Formula & Space group & System & Functional & Remark & Effective mass of electrons [m_0] \\
\hline
C$_4$CoHgN$_4$Se$_4$ & I$\bar{4}$, #82 & (001) plane strained biaxially by +1.6% & GGA-PBEsol & doubtful: it relaxed to a cell whose proportions differ from the given one's by over 8% & 2.49 \\